Calculated properties

| Formula | Symmetry | System | Method | Remark | Result |
|---|---|---|---|---|---|
| TiSiGe | No. 13 | neutral titanium antisite on the silicon site, 24-site supercell, all Δμ = 0 relative to the elemental phases | DFT-PBEsol | - | E_f 0.85 eV |
| TaMoS2Se2 | No. 187 | neutral selenium antisite on the sulfur site, 24-site supercell, all Δμ = 0 relative to the elemental phases | rev-vdW-DF2 | doubtful: it includes the strain energy of another functional's geometry | E_f 0.78 eV |
| Zr4AlPb | No. 187 | scandium replacing zirconium (next to 2 Al, 3 Pb and 6 Zr), 1 of 24 replaced | DFT-PBEsol | - | lattice parameter along the a axis 4.981 Å; unit-cell parameter c 5.900 Å; doped-site bond distance d_avg, averaged over the 11 nearest neighbours 3.094 Å; relative change in mean atomic volume 0.013 % |
| Pt4S2Se3Te3 | No. 156 | chlorine replacing sulfur (site 1 of 2), 25% Cl-doped | PBE+D3(BJ) | - | average DOS within approximately ±0.4 eV of the Fermi level 0.370 states/eV per atom |
| ZrPI | - | neutral zirconium-site vacancy in a sheet, 36-site supercell, all Δμ = 0 relative to the elemental phases | MACE-MPA-0 (machine-learned potential) | - | E_f 4.00 eV |
| Sc3InN4 | I4/mmm | neutral Sc-on-In antisite, 32-atom cell, from the pure elements | DFT-PBEsol | - | E_f -4.82 eV |
| P | - | substitutional antimony dopant in a sheet, with 3.12% antimony and +0.8% equibiaxial strain in the sheet plane | DFT-HSE06 | doubtful | ionization potential 5.37 eV |
| MoSi2-type Hf2Cu | I4/mmm | neutral Hf-on-Cu antisite, 27-atom cell, Hf-rich | DFT-PBEsol | - | E_f 1.90 eV |
| FeB-type TiSi | No. 62 | - | CHGNet 0.3.0 (machine-learned potential) | - | volume 14.8 Å3/atom |
| AlBAs2 | No. 160 | silicon replacing boron, 1 of 7 replaced | PET-OMAD-S (machine-learned potential) | - | substitutional energy -0.64 eV |
| HfMoN2O2 (110) | No. 12 | 3.7-Å-thick slab | HSE06@PBE | - | ionization potential 6.55 eV |
| ilmenite CdTiO3 (10-11) | - | 4.3-Å-thick slab | MACE-MPA-0+D3(BJ) (machine-learned potential) | - | surface energy γ 1.20 J/m^2 |
| TiS2 | P-3m1 | sheet, 2 layers | PBE+D3(BJ) | - | E_vac − E_F 5.80 eV |
| TiSeTe | No. 156 | ultrathin sheet, 5L | DFT (LDA) | - | average DOS within approximately ±0.2 eV of the Fermi level 0.433 states/eV per atom |
| TaNb2Al9 | Immm | (001) surface, 17.2 Å film | DFT-r2SCAN | - | calculated E_gap 0.00 eV |
| body-centered cubic Sr (001) | - | 7.0-Å-thick slab | DFT-r2SCAN | - | mean distance to the closest neighbouring atom 4.224 Å; z_max − z_min of the slab's atomic positions 5.015 Å; minimum atomic pair distance r_min 4.224 Å |